crystal & space group & system & functional & result \\
\hline
O$_{8}$P$_{2}$SrV & C2/m & (11$\bar{1}$) face, terminated by O over half a plane of Sr and PO & r2SCAN+U & outward relaxation of surface O atoms relative to the slab center 0.04 Å \\
LiPdGaF6 & P-31c & (0001) surface, ending in half a plane of Pd over 3 F & r2SCAN meta-GGA & outward relaxation of surface Pd atoms relative to the slab center -0.99 Å \\
Al$_{3}$FeGe$_{2}$La$_{3}$ & P$\bar{6}$2m & (10$\bar{1}$0) face, terminated by La over Ge & r2SCAN meta-GGA & outward relaxation of surface La atoms relative to the slab center -0.03 Å \\
Al$_{20}$UV$_{2}$ & Fd$\bar{3}$m & (110) face, terminated by half a plane of VAl over 2 Al & r2SCAN meta-GGA & outward relaxation of surface V atoms relative to the slab center 0.00 Å; outward relaxation of surface Al atoms relative to the slab center -0.35 Å \\
CaMg$_{5}$Se$_{6}$ & C2/m & (11$\bar{1}$) face, terminated by Se over 2 Mg & r2SCAN meta-GGA & outward relaxation of surface Se atoms relative to the slab center 0.09 Å \\
zinc fluoroborate (Zn(BF$_{4}$)$_{2}$) & C2/c & (010) face, terminated by 2 F over 2 B (out of B$_{2}$F$_{4}$), 4 F (out of B$_{2}$F$_{4}$), 2 F and Zn & r2SCAN+rVV10 & outward relaxation of surface F atoms relative to the slab center 0.05 Å \\
BaLa$_{2}$O$_{5}$Pt & P4/mbm & (110) face, terminated by half a plane of Ba$_{2}$O$_{2}$ over La & r2SCAN meta-GGA & outward relaxation of surface O atoms relative to the slab center -0.03 Å \\
RuTa$_{11}$ & Immm & (100) face, terminated by RuTa11 over RuTa11 & r2SCAN meta-GGA & outward relaxation of surface Ta atoms relative to the slab center -0.07 Å; outward relaxation of surface Ru atoms relative to the slab center -0.31 Å \\
InO$_{6}$Y$_{3}$ & R$\bar{3}$ & (14$\bar{5}$0) face, terminated by O over YO & r2SCAN meta-GGA & outward relaxation of surface O atoms relative to the slab center -0.14 Å \\
dolomite-type SrSn(BO3)2 & R-3 & (0001) surface, ending in half a plane of Sr over BO3 & r2SCAN meta-GGA & outward relaxation of surface Sr atoms relative to the slab center -0.56 Å \\
AgPdSc$_{4}$Zn$_{2}$ & R$\bar{3}$m & (10$\bar{1}$1) face, terminated by half a plane of Ag over Sc & r2SCAN meta-GGA & outward relaxation of surface Ag atoms relative to the slab center -0.22 Å \\
OSe$_{2}$VY & C2/m & (001) face, terminated by half a plane of V over Se & r2SCAN meta-GGA & outward relaxation of surface V atoms relative to the slab center -0.45 Å \\